formula & space group & theory & DOS at the Fermi level [per eV per atom] \\
\hline
tetragonal intermetallic TaFe2Pt & I-4m2 & r²SCAN & 0.66 \\
triclinic intermetallic La5Ru3 & P-1 & r²SCAN & 0.75 \\